HSE06 predicts that a single H₂O (molecular or dissociated into 2 OH) in a-InGaO (In:Ga = 2:1) (averaged over sites lining voids, E_F at E_C, relative to water in the gas phase) (remark: a learned potential made the glass; not checked against measurements, and a related check on crystals missed; without dispersion) has a formation energy, charge 0, as two hydroxyls of -0.86 eV and an E_form, q = 0, whole-molecule configuration of -0.25 eV.
RPBE//rev-vdW-DF2 predicts that NH2NH(ads) on Ir(111) with an initial EtCp coverage of 1.2 per nm² (in-plane cell area 1.61 nm²) (remark: the same calculation in rev-vdW-DF2 missed its lab check on clean surfaces) has a formation energy relative to NH3(g) and H2(g) of 1.78 eV.
HISS gives interstitial H near the interface of amorphous Al2O3 on ZnO(11-20) (2.3 Å into the ZnO from interface 1, bonded to 1 O at charge +1, bonded to 2 Zn at charge -1, Fermi level at the VBM of ZnO, against H2 molecules) (remark: one site in one model; not checked against measurements) a formation energy (q = +1) of -3.23 eV, a formation energy (q = 0) of 2.73 eV and a formation energy (q = -1) of 4.75 eV.
HSE06 gives interstitial H near Si3N4 on polar Al0.25Ga0.75N faces (2.0 Å into the amorphous Si3N4 from interface 2, the N face, (000-1), of Al0.25Ga0.75N against Si3N4, bonded to 1 N at charge +1, bonded to 1 N at charge -1, Fermi level at the VBM of Al0.25Ga0.75N, against H2 molecules) (remark: one site in one model; the defect moves or rebonds away from this site; not checked against measurements) a formation energy (q = +1) of -3.57 eV.
optB88-vdW//rev-vdW-DF2 predicts that CH3CH2O adsorbed on the Mo(110) surface at an ethylbenzene precoverage of 1.7 nm⁻² (1.75 nm² cell, PhEt: ethylbenzene) (remark: the same calculation in rev-vdW-DF2 missed its lab check on clean surfaces; the search may have missed a lower arrangement of the layer) has an E_form (ref. CH4(g), H2O(g), H2(g)) of -0.12 eV.
r2SCAN predicts that interstitial H near the interface of amorphous ZrO2 on amorphous Al2O3 (1.6 Å into the amorphous ZrO2 from interface 2, bonded to 1 O at charge +1, bonded to 2 Zr at charge -1, Fermi level at the VBM of amorphous ZrO2, against H2 molecules) (remark: one site in one model; its depth differs with its charge; not checked against measurements) has a formation energy (q = +1) of -2.10 eV and a formation energy (q = -1) of 3.41 eV.
RPBE//rev-vdW-DF2 predicts that Ni(CO) on Al-terminated Ni2Al3(10-11) (remark: the same calculation in rev-vdW-DF2 missed its lab check) has a formation energy w.r.t. Ni(s) + CH4(g) + H2O(g) + H2(g) of 0.93 eV.
r²SCAN+rVV10//rev-vdW-DF2 predicts that CH on Si-terminated Mo3Si(110) with 17.7 preadsorbed Si atoms per nm² (in-plane cell area 1.35 nm²) (remark: the same calculation in rev-vdW-DF2 missed its lab check on clean surfaces; the surface itself rearranges; an adsorbed state may be short-lived; the search may have missed a lower arrangement of the layer) has a formation energy relative to CH4(g) and H2(g) of 0.91 eV and a ΔE_ads relative to the clean surface (positive = weaker adsorption) of -0.57 eV.
optB88-vdW//rev-vdW-DF2 gives Ti(CH2)Cl3 adsorbed on the Si/Ti-terminated Ti5Si3(0001) surface (remark: the same calculation in rev-vdW-DF2 missed its lab check; the program warned about an electronic state) a formation energy w.r.t. Ti(s) + CH4(g) + HCl(g) + H2(g) of -5.90 eV.
optB88-vdW//rev-vdW-DF2 gives AlH(CH3) adsorbed on Al/Sc-terminated Al3Sc(111) precovered with 2.5 (MeCp) per nm² (2.03 nm² cell) (remark: the same calculation in rev-vdW-DF2 missed its lab check on clean surfaces; the surface itself rearranges; may include a further rebuilding of the surface) a reaction energy for formation from Al(s) and CH4(g) of -0.30 eV.
RPBE//rev-vdW-DF2 gives HfHCp(NH) adsorbed on Hf/N-terminated HfN(100) (remark: the same calculation in rev-vdW-DF2 missed its lab check) a formation energy w.r.t. Hf(s) + CH4(g) + NH3(g) + H2(g) of 3.77 eV.
RPBE//rev-vdW-DF2 predicts that H* on Rh(211) with 5.6 pre-adsorbed O* per nm² (in-plane cell area 1.07 nm²) (remark: the same calculation in rev-vdW-DF2 missed its lab check on clean surfaces; the search may have missed a lower arrangement of the layer) has an E_f [reference species: H2(g)] of -0.26 eV and a ΔE_ads relative to the clean surface (positive = weaker adsorption) of 0.17 eV.
optB88-vdW//rev-vdW-DF2 predicts that Cu(CH3C(O)CHC(CH2)O)(acac) adsorbed on Al/Cu-terminated η2-CuAl(001) (axes b < c < a) (acac: acetylacetonate) (remark: the same calculation in rev-vdW-DF2 missed its lab check) has a formation energy w.r.t. Cu(s) + CH4(g) + H2O(g) + H2(g) of 6.22 eV.
RPBE//rev-vdW-DF2 gives Al(CH3)2 adsorbed on aluminum-terminated RuAl(100) with a precoverage of 3.1 cyclopentadienyl per nm² (in-plane cell area 1.61 nm²) (remark: the same calculation in rev-vdW-DF2 missed its lab check on clean surfaces; an adsorbed state may be short-lived) a ΔE_f (vs. Al(s), CH4(g), H2(g)) of 1.73 eV.
r2SCAN gives Al substituting for Si near the SiO2/Al0.25Ga0.75N interfaces on both polar faces (3.8 Å into the amorphous SiO2 from interface 2, the N face, (000-1), of Al0.25Ga0.75N against SiO2, at a site bonded to 4 O, Fermi level at the VBM of Al0.25Ga0.75N, against fcc Al and Si) (remark: one site in one model; not checked against measurements) a formation energy (q = -1) of 2.33 eV.
rev-vdW-DF2 gives dmpd adsorbed on Ru(10-15) precovered with 13.3 O per nm² (1.35 nm² cell, dmpd: 2,4-dimethylpentadienyl) (remark: this method missed its lab check on clean surfaces; the layer rearranges into a higher form than its reference, and a lower one may exist; the search may have missed a lower arrangement of the layer) a formation energy relative to CH4(g) and H2(g) of 6.06 eV and a ΔE_ads relative to the clean surface (positive = weaker adsorption) of 2.89 eV.
HSE06 gives a near-interface V_As in a pseudomorphic In0.5Ga0.5As/InP(001) heterostructure (9.6 Å into the In0.5Ga0.5As from interface 2, at a site bonded to 2 Ga + 2 In, Fermi level at the VBM of In0.5Ga0.5As, against grey As) (remark: one site in one model; not checked against measurements) a formation energy (q = +3) of 2.63 eV, a formation energy (q = +2) of 2.65 eV, a formation energy (q = +1) of 2.10 eV, a formation energy (q = 0) of 2.88 eV and a formation energy (q = -2) of 4.72 eV.
HSE06 predicts that V_O in a-In-Nb-O (In:Nb = 5:1) (averaged over 3 sites, each O site surrounded by 1 In + 1 Nb, Fermi level at the conduction band minimum, referenced to ½O2) (remark: a learned potential made the glass; not checked against measurements; single trapped electrons weren't searched, and may be lower in hybrids) has a defect formation energy, q = +2 of 2.91 eV.
HISS gives interstitial H near the interface of pseudomorphic Si on Si0.75Ge0.25(001) (6.8 Å into the Si from interface 1, bonded to 2 Si at charge +1, bonded to 1 Si at charge -1, Fermi level at the VBM of Si0.75Ge0.25, against H2 molecules) (remark: one site in one model; its depth differs with its charge; not checked against measurements) a formation energy (q = +1) of 0.88 eV.
DD-PBE0 predicts that interstitial O in amorphous In-Ga-Zn oxide (In:Ga:Zn = 5:1:6) (at a site where it rests at charge 0 as a peroxide ion, with O bonded to Zn at 1.97 Å, Zn at 1.99 Å, and O bonded to In at 2.15 Å, In at 2.24 Å, Fermi level at the conduction band minimum, against ½O2) (remark: a learned potential made the glass; not checked against measurements, and a related check on crystals missed; one site in one model; includes a lasting rearrangement of the glass) has a defect formation energy, q = -2 of -1.00 eV.
optB88-vdW//rev-vdW-DF2 gives N adatom on Si-precovered (7.9 per nm²), Si-terminated TaSi2(10-12) (in-plane cell area 1.53 nm²) (remark: the same calculation in rev-vdW-DF2 missed its lab check on clean surfaces; the surface itself rearranges) a formation energy relative to NH3(g) and H2(g) of -0.32 eV and a ΔE_ads relative to the clean surface (positive = weaker adsorption) of 0.36 eV.
HISS gives one Cl atom replacing one O atom in amorphous In-Ga-Zn oxide (In:Ga:Zn atomic ratio 1:4:1) (mean over sites, E_F = E_c, versus ½Cl2 and ½O2) (remark: a learned potential made the glass; not checked against measurements) a defect formation energy, q = +1 of 2.83 eV.
RPBE//rev-vdW-DF2 gives SiCl3 adsorbed on Si-terminated IrSi(011) (axes b < a < c) precovered with 10.2 P per nm² (1.57 nm² cell) (remark: the same calculation in rev-vdW-DF2 missed its lab check on clean surfaces; the surface itself rearranges; an adsorbed state may be short-lived) an E_form (ref. HCl(g), SiH4(g), H2(g)) of -1.89 eV and a ΔE_ads relative to the clean surface (positive = weaker adsorption) of 0.79 eV.
HISS gives an O vacancy near the interface of HfO2 on Ge(001) (1.2 Å into the amorphous HfO2 from interface 1, the upper (001) face of Ge against HfO2, at a site bonded to 1 Ge + 1 Hf, Fermi level at the VBM of Ge, against O2 molecules) (remark: one site in one model; not converged with the cell's size; not checked against measurements) a formation energy (q = +1) of 2.45 eV.
r²SCAN+rVV10 gives interstitial O near the interface of amorphous HfO2 on monolayer WS2 (0.3 Å into the monolayer WS2 from interface 1, bonded to 3 Hf at charge +1, bonded to 3 Hf at charge -2, Fermi level at the VBM of monolayer WS2, against O2 molecules) (remark: one site in one model; its depth differs with its charge; not checked against measurements) a formation energy (q = -1) of 1.13 eV and a formation energy (q = -2) of 1.15 eV.
HSE06 predicts that interstitial H near Si3N4 on polar GaN faces (3.7 Å into the GaN from interface 1, the Ga face, (0001), of GaN against Si3N4, bonded to 1 N at charge +1, bonded to 2 Ga at charge -1, Fermi level at the VBM of GaN, against H2 molecules) (remark: one site in one model; the H stays a proton, with its electrons on the stack's own atoms; not checked against measurements) has a formation energy (q = 0) of 2.50 eV.
RPBE//rev-vdW-DF2 predicts that CH3CHCH3 on the Al/Cu-terminated (101) facet of the θ phase of CuAl2 (remark: the same calculation in rev-vdW-DF2 missed its lab check) has a formation energy relative to CH4(g) and H2(g) of 2.41 eV.
rev-vdW-DF2 gives Al(N(CH3)2)F(ads) on NiAl(100) (Al-terminated) (remark: this method missed its lab check) a formation energy w.r.t. Al(s) + CH4(g) + NH3(g) + HF(g) + H2(g) of -1.87 eV.
rev-vdW-DF2 gives AlI2 adsorbed on Al/Co-terminated CoAl(110) precovered with 6.6 Cl per nm² (0.91 nm² cell) (remark: this method missed its lab check on clean surfaces; an adsorbed state may be short-lived) a ΔE_f (vs. Al(s), HI(g), H2(g)) of -3.41 eV.
HSE06 predicts that a silicon vacancy near the interface of SiO2 with the (001) surface of relaxed Si0.5Ge0.5 (depth 4.9 Å in Si0.5Ge0.5 from interface 2, site bonded to 2 Ge and 2 Si, E_F at VBM of Si0.5Ge0.5, relative to Si) (remark: one site in one model; the defect moves or rebonds away from this site; its rebonding leaves an atom further out short of a bond; not checked against measurements) has a formation energy (q = -2) of 3.28 eV.
rev-vdW-DF2 predicts that CH2CH2NH2 adsorbed on Co/Si-terminated CoSi2(110) (remark: this method missed its lab check) has an E_form (ref. CH4(g), NH3(g), H2(g)) of 0.57 eV.
r²SCAN+rVV10//rev-vdW-DF2 predicts that SiBrCH3/MoSi2(110) (tetragonal phase, Mo/Si-terminated) (remark: the same calculation in rev-vdW-DF2 missed its lab check; some starts fell apart, so it may be short-lived) has a formation energy referenced to gas-phase CH4, SiH4, HBr and H2 of -1.56 eV.